Computed values

At the PBEsol level, TaNbC (Cm) shows a near-Fermi-level density of states (DOS, window half-width ≈ 0.4 eV) of 0.428 states/eV per atom.
At the r2SCAN level, neutral Zn<sub>Hf</sub> in C15 HfZn<sub>2</sub> (Fd-3m) (zinc-rich, 24 atoms/cell) shows an E<sub>f</sub> of -0.33 eV.
According to LAK, a SnHfO<sub>4</sub>(100) slab (Cmmm) (thickness t = 13.5 Å) (remark: doubtful: it includes the strain energy of another functional's geometry) has a surface energy γ of 1.20 J m-2.
At the r2SCAN+rVV10 level, neutral V<sub>S</sub> in MnSbS<sub>3</sub> (R-3) (calculated in a cell of 30 atoms) shows a M<sub>tot</sub> per cell of 0.000 μB and a largest local spin magnetic moment μ<sub>spin</sub> of 3.469 μB.
According to RPBE, CsTlBr<sub>3</sub> (Pm-3m) has a cell volume per atom of 44.0 Å³ per atom.
At the MACE-MPA-0 (machine-learned potential) level, Ti<sub>3</sub>O<sub>2</sub> (R-3c) shows a cell volume per atom of 11.2 Å³ per atom.
At the LDA level, Hf<sub>2</sub>GeSi<sub>3</sub>N<sub>8</sub> (Cm) shows a calculated band gap E<sub>g</sub> of 1.78 eV.
According to PBE, Ga substituting for Si in ScInSi2O7 (C2) (1 in 6) has a M<sub>tot</sub> per cell of 1 μB and a largest local spin magnetic moment μ<sub>spin</sub> of 0.361 μB.
At the PBE+D3(BJ) level, SnGeS<sub>2</sub>Se<sub>2</sub> (Pm) shows a cell volume per atom of 22.4 Å³ per atom.
According to SCAN, the (001) surface of villiaumite (sodium fluoride) (thickness t = 9.3 Å) has a conduction band minimum below the vacuum level of 0.68 eV.
According to MS2, neutral V<sub>Hf</sub> (8-fold site) in Hf<sub>5</sub>Ga<sub>3</sub> (P6<sub>3</sub>/mcm) (gallium-rich, 32 atoms/cell) (remark: doubtful: it includes the strain energy of another functional's geometry) has an E<sub>f</sub> of 2.07 eV.
According to optB88-vdW, a 2D sheet of Bi<sub>2</sub>Sb<sub>4</sub>Se<sub>9</sub> has a VBM depth below vacuum of 5.78 eV.
At the HSE06 level, a magnesium germanium nitride(11-20) slab (P3m1) (thickness t = 6.4 Å) shows a VBM depth below vacuum of 5.86 eV.
According to PBEsol, neutral V<sub>Mn</sub> in sodium manganese dioxide (P-1) (calculated in a cell of 32 atoms) has an average outward breathing displacement of the defect's nearest neighbours of 0.192 Å and a maximum host-atom displacement of 0.560 Å.
According to SevenNet-l3i5+D3(BJ) (machine-learned potential), InGaSe<sub>2</sub> (P6<sub>3</sub>mc) has a cell volume per atom of 27.0 Å³ per atom.
According to PBE, neutral V<sub>Au</sub> in PdAu (R-3m) (calculated in a cell of 32 atoms) (remark: doubtful) has a near-Fermi-level density of states (DOS, window half-width ≈ 0.4 eV) of 0.729 states/eV per atom.